## hydroxylated α-cristobalite SiO₂(101) (single silanols, 4.9 OH/nm²), Si atom (in C10H28GeO2SbSi2; bonded to 3 C and Sb; one of 2 alike) of the adsorbed product of the step O-Ge(OEt)3* + Sb(SiMe3)3 → O-Ge(OEt)2(Sb(SiMe3)2)* + SiMe3(OEt) (earlier: Ge(OEt)4 binds at O-H and loses OEt as EtOH), coverage 0.61 per nm²
HSE06 ΔSCF on r2SCAN+rVV10 geometries results
remark: its lab check passed, but had no case like this; the product may have lower forms; less sure, as electrons probably drifted into a level that the hole pulls down
core-level Si 2p3/2 binding energy (from the vacuum level of the adsorbate-free surface, calibrated to one measured line): 105.88 eV
core-level Si 2p3/2 binding-energy shift (relative to the substrate's own line): -2.81 eV